Simulation summary

When trigonal LaAlTeO6 in P312 (temperature: 300) is calculated with Boltzmann equation in PET-MAD, on a structure that the potential relaxed and DFT didn't, the κC/(κP + κC) at 300 K (phonon BTE, ML potential) is 2 %, the four-phonon scattering fraction for heat-carrying phonons at 300 K (BTE, MLIP) is 4 % and the mean free path above which phonons carry half of the heat at 300 K (Boltzmann transport, machine-learned potential) is 31.9 nm. We ran r2SCAN on tetragonal BaAu4Cd2 in I4/mmm and found that its magnetic moment per atom is 0.00 μB/atom. We ran r2SCAN on La4UReRu in Cc (remark: the magnetic order is undecided) and found that its maximum local magnetic moment is 0.98 Bohr magnetons, its saturation magnetization is 0.00 T, its absolute DOS spin polarization at EF is 0.0 % and its E(lowest non-FM order) − E(FM) is -1.2 meV per magnetic atom. We ran PBEsol, from the optical spectrum on orthorhombic ZrAlSb in Pnma (wavelength: 633, thickness: 10) and found that its intraband plasma frequency is 2.12 eV. We ran HSE06 on orthorhombic BaCuScTe3 in Cmcm and found that its theoretical lowest direct bandgap is 1.27 eV. We ran r2SCAN+D4 on triclinic YAu2Cl7 in P1 (no spin) and found that its mean atomic volume is 26.9 A^3/atom. We ran r2SCAN+D4 on trigonal LiCd2Br2Cl3 in P3m1 and found that its ΔHf is -1.42 eV atom⁻¹. We ran r2SCAN+rVV10 on tetragonal Zr5InSb2 in I4/mcm and found that its signed spin polarisation of the current (majority +, minority −) is 0.0 %, its r.m.s. velocity on the Fermi surface is 3.19 10⁵ m/s, its lowest Drude plasma frequency in any crystal direction is 1.70 eV, its resistivity–MFP product is 25.5 10⁻¹⁶ Ω m², its best-axis resistivity scaling figure of merit ρ0 × λ is 13.0 10⁻¹⁶ Ω m² and its ρ0λ along the worst transport axis is 49.4 10⁻¹⁶ Ω m². When defect chalcopyrite HgGa2S4 in I-4 is calculated with r2SCAN+rVV10, the crystallographic density Dx is 4.96 g/cm3, the energy relative to competing phases is -26 meV atom⁻¹ and the cohesive energy is 3.41 eV atom⁻¹. When it is measured, the density is 5 g/cm³ (defect chalcopyrite). We ran r2SCAN+rVV10 on orthorhombic CsBaSb in Pnma and found that its ΔHf is -1.02 eV atom⁻¹. We ran r2SCAN on rhombohedral K2ZrSb2O6 in R-3m and found that its crystallographic density Dx is 4.32 g/cm3 and its cohesive energy is 4.81 eV atom⁻¹. We ran r2SCAN+D4 on orthorhombic Zn2Ge2As3P in Fmm2 and found that its ΔHf is -0.21 eV atom⁻¹.